formula & symmetry & method & result \\
\hline
orthorhombic OsCe$_{2}$N$_{3}$ & #71 & r²SCAN & Fermi-level DOS projected onto Ce 5d orbitals (per eV per Ce atom) 0.19; Fermi-level DOS projected onto Ce 4f orbitals (per eV per Ce atom) 1.21; Fermi-level DOS projected onto Os 5d orbitals (per eV per Os atom) 0.50; Fermi-level DOS projected onto N 2p orbitals (per eV per N atom) 0.069 \\
orthorhombic ZrInAuTe$_{3}$ & #63 & r2SCAN+rVV10 & Fermi-level DOS projected onto Au 5d orbitals (per eV per Au atom) 0.030; Fermi-level DOS projected onto In 5s orbitals (per eV per In atom) 0.011; Fermi-level DOS projected onto In 5p orbitals (per eV per In atom) 0.038; Fermi-level DOS projected onto Zr 4d orbitals (per eV per Zr atom) 0.34; Fermi-level DOS projected onto Te 5s orbitals (per eV per Te atom) 0.002; Fermi-level DOS projected onto Te 5p orbitals (per eV per Te atom) 0.058 \\
orthorhombic GaInAuZr & #47 & r²SCAN & Fermi-level DOS projected onto Zr 4d orbitals (per eV per Zr atom) 0.75; Fermi-level DOS projected onto Au 5d orbitals (per eV per Au atom) 0.097; Fermi-level DOS projected onto In 5s orbitals (per eV per In atom) 0.015; Fermi-level DOS projected onto In 5p orbitals (per eV per In atom) 0.18; Fermi-level DOS projected onto Ga 4s orbitals (per eV per Ga atom) 0.013; Fermi-level DOS projected onto Ga 4p orbitals (per eV per Ga atom) 0.12 \\
monoclinic Pd$_{3}$Mg$_{2}$As$_{2}$ & #12 & r²SCAN & Fermi-level DOS projected onto Pd 4d orbitals (per eV per Pd atom) 0.25; Fermi-level DOS projected onto As 4s orbitals (per eV per As atom) 0.040; Fermi-level DOS projected onto As 4p orbitals (per eV per As atom) 0.55 \\
hexagonal Co$_{11}$Gd$_{3}$B$_{4}$ & #191 & r²SCAN & Fermi-level DOS projected onto Gd 5d orbitals (per eV per Gd atom) 0.24; Fermi-level DOS projected onto Gd 4f orbitals (per eV per Gd atom) 0.031; Fermi-level DOS projected onto Co 3d orbitals (per eV per Co atom) 0.75; Fermi-level DOS projected onto B 2p orbitals (per eV per B atom) 0.19 \\
tetragonal Zn$_{9}$Ni$_{2}$Ba & #141 & r²SCAN & Fermi-level DOS projected onto Ba 5d orbitals (per eV per Ba atom) 1.10; Fermi-level DOS projected onto Ni 3d orbitals (per eV per Ni atom) 0.72; Fermi-level DOS projected onto Zn 3d orbitals (per eV per Zn atom) 0.010 \\
monoclinic Ga$_{3}$Cu$_{2}$Ca$_{2}$ & #12 & r²SCAN & Fermi-level DOS projected onto Ca 3d orbitals (per eV per Ca atom) 0.38; Fermi-level DOS projected onto Cu 3d orbitals (per eV per Cu atom) 0.099; Fermi-level DOS projected onto Ga 4s orbitals (per eV per Ga atom) 0.044; Fermi-level DOS projected onto Ga 4p orbitals (per eV per Ga atom) 0.37 \\
LaAl2Ge2 & I4/mmm & r²SCAN & Fermi-level DOS projected onto La 5d orbitals (per eV per La atom) 0.78; Fermi-level DOS projected onto La 4f orbitals (per eV per La atom) 0.14; Fermi-level DOS projected onto Al 3p orbitals (per eV per Al atom) 0.12; Fermi-level DOS projected onto Ge 4s orbitals (per eV per Ge atom) 0.043; Fermi-level DOS projected onto Ge 4p orbitals (per eV per Ge atom) 0.20 \\
orthorhombic YbEr$_{2}$S$_{4}$ & #62 & r²SCAN & Fermi-level DOS projected onto Er 5d orbitals (per eV per Er atom) 0.018; Fermi-level DOS projected onto Yb 5d orbitals (per eV per Yb atom) 0.015; Fermi-level DOS projected onto Yb 4f orbitals (per eV per Yb atom) 2.34; Fermi-level DOS projected onto S 3p orbitals (per eV per S atom) 0.006 \\
orthorhombic Al$_{2}$AuPd$_{8}$ & #71 & r²SCAN & Fermi-level DOS projected onto Pd 4d orbitals (per eV per Pd atom) 0.32; Fermi-level DOS projected onto Au 5d orbitals (per eV per Au atom) 0.18; Fermi-level DOS projected onto Al 3p orbitals (per eV per Al atom) 0.28 \\
rhombohedral Al$_{4}$Ir$_{2}$NiLa & #166 & r²SCAN & Fermi-level DOS projected onto La 5d orbitals (per eV per La atom) 0.76; Fermi-level DOS projected onto La 4f orbitals (per eV per La atom) 0.10; Fermi-level DOS projected onto Ni 3d orbitals (per eV per Ni atom) 0.30; Fermi-level DOS projected onto Ir 5d orbitals (per eV per Ir atom) 0.35; Fermi-level DOS projected onto Al 3p orbitals (per eV per Al atom) 0.23 \\
Ba2Ag5AmS6 & C2/m & r²SCAN & Fermi-level DOS projected onto Ag 4d orbitals (per eV per Ag atom) 0.018; Fermi-level DOS projected onto Ba 5d orbitals (per eV per Ba atom) 0.016; Fermi-level DOS projected onto Am 6d orbitals (per eV per Am atom) 0.005; Fermi-level DOS projected onto Am 5f orbitals (per eV per Am atom) 1.44; Fermi-level DOS projected onto S 3p orbitals (per eV per S atom) 0.080 \\
2H-Au & - & r²SCAN & Fermi-level DOS projected onto Au 5d orbitals (per eV per Au atom) 0.085 \\
rhombohedral AuCo$_{2}$Si$_{4}$ & #166 & r²SCAN & Fermi-level DOS projected onto Co 3d orbitals (per eV per Co atom) 0.52; Fermi-level DOS projected onto Au 5d orbitals (per eV per Au atom) 0.095; Fermi-level DOS projected onto Si 3p orbitals (per eV per Si atom) 0.27 \\
tetragonal In$_{2}$La$_{4}$C & #141 & r²SCAN & Fermi-level DOS projected onto La 5d orbitals (per eV per La atom) 0.89; Fermi-level DOS projected onto La 4f orbitals (per eV per La atom) 0.089; Fermi-level DOS projected onto In 5s orbitals (per eV per In atom) 0.028; Fermi-level DOS projected onto In 5p orbitals (per eV per In atom) 0.34; Fermi-level DOS projected onto C 2p orbitals (per eV per C atom) 0.16 \\
rhombohedral Ga$_{3}$Rh$_{4}$Cr & #166 & r²SCAN & Fermi-level DOS projected onto Cr 3d orbitals (per eV per Cr atom) 1.02; Fermi-level DOS projected onto Rh 4d orbitals (per eV per Rh atom) 0.42; Fermi-level DOS projected onto Ga 4s orbitals (per eV per Ga atom) 0.007; Fermi-level DOS projected onto Ga 4p orbitals (per eV per Ga atom) 0.063 \\
monoclinic PuUTl$_{2}$S$_{4}$ & #10 & r2SCAN+rVV10 & Fermi-level DOS projected onto S 3p orbitals (per eV per S atom) 0.028 \\
hexagonal Bi$_{2}$RuSc$_{6}$ & #189 & r²SCAN & Fermi-level DOS projected onto Sc 3d orbitals (per eV per Sc atom) 0.83; Fermi-level DOS projected onto Ru 4d orbitals (per eV per Ru atom) 0.49; Fermi-level DOS projected onto Bi 6s orbitals (per eV per Bi atom) 0.005; Fermi-level DOS projected onto Bi 6p orbitals (per eV per Bi atom) 0.075 \\
orthorhombic SnIn$_{2}$Pt$_{2}$RhY$_{3}$ & #38 & r²SCAN & Fermi-level DOS projected onto Sn 5p orbitals (per eV per Sn atom) 0.46 \\
rhombohedral GaZnRu$_{2}$Sc$_{4}$ & #166 & r²SCAN & Fermi-level DOS projected onto Sc 3d orbitals (per eV per Sc atom) 0.48; Fermi-level DOS projected onto Ru 4d orbitals (per eV per Ru atom) 0.59; Fermi-level DOS projected onto Zn 3d orbitals (per eV per Zn atom) 0.017; Fermi-level DOS projected onto Ga 4s orbitals (per eV per Ga atom) 0.11; Fermi-level DOS projected onto Ga 4p orbitals (per eV per Ga atom) 0.39 \\
Hf2TiRh4As4 & Pm & r²SCAN & Fermi-level DOS projected onto Hf 5d orbitals (per eV per Hf atom) 0.62; Fermi-level DOS projected onto Ti 3d orbitals (per eV per Ti atom) 1.35; Fermi-level DOS projected onto Rh 4d orbitals (per eV per Rh atom) 0.81; Fermi-level DOS projected onto As 4s orbitals (per eV per As atom) 0.026; Fermi-level DOS projected onto As 4p orbitals (per eV per As atom) 0.35 \\
hexagonal GaAuCuMg$_{3}$Y$_{3}$ & #174 & r²SCAN & Fermi-level DOS projected onto Y 4d orbitals (per eV per Y atom) 1.07; Fermi-level DOS projected onto Cu 3d orbitals (per eV per Cu atom) 0.052; Fermi-level DOS projected onto Au 5d orbitals (per eV per Au atom) 0.050; Fermi-level DOS projected onto Ga 4s orbitals (per eV per Ga atom) 0.020; Fermi-level DOS projected onto Ga 4p orbitals (per eV per Ga atom) 0.53 \\
SrCa3Ag8 & R3m & r²SCAN & Fermi-level DOS projected onto Sr 4d orbitals (per eV per Sr atom) 1.01; Fermi-level DOS projected onto Ca 3d orbitals (per eV per Ca atom) 0.63; Fermi-level DOS projected onto Ag 4d orbitals (per eV per Ag atom) 0.067 \\
tetragonal AlGaCoFe & #119 & r²SCAN & Fermi-level DOS projected onto Fe 3d orbitals (per eV per Fe atom) 0.38; Fermi-level DOS projected onto Co 3d orbitals (per eV per Co atom) 0.37; Fermi-level DOS projected onto Ga 4s orbitals (per eV per Ga atom) 0.007; Fermi-level DOS projected onto Ga 4p orbitals (per eV per Ga atom) 0.094; Fermi-level DOS projected onto Al 3p orbitals (per eV per Al atom) 0.078 \\